r2SCAN+rVV10 gives the short-circuited Mo(110)/Pca2_1-Hf0.5Zr0.5O2(001)/Mo(110) heterostructure (8 cation planes thick, ordered alloy, bcc Mo strained to fit the film, abrupt single-domain model, polarization counted from cubic fluorite, with 1/2 N added for each outermost cation at its top interface, polarized away from the top interface, at the interface that the polarization points toward) (remark: not checked against measurements) an areal number density of film O to electrode Mo contacts of 11.4 per nm², a shortest distance from a film oxygen atom to an electrode molybdenum atom of 2.12 Å, an average O(film)–Mo(electrode) bond length of 2.18 Å, an areal number density of film Hf to electrode Mo contacts of 13.9 per nm², a shortest distance from a film hafnium atom to an electrode molybdenum atom of 2.79 Å and an average Hf(film)–Mo(electrode) bond length of 3.27 Å.